Compound, Theory, Remark, E(substitutional Cl) − E(most stable Cl state there) [eV], "Relative energy of the Cl interstitial or interstitialcy, referenced to the most stable Cl state there [eV]"
bulk diffusion of Cl in Mo, r2SCAN, this method missed its lab check, 0.00, 2.98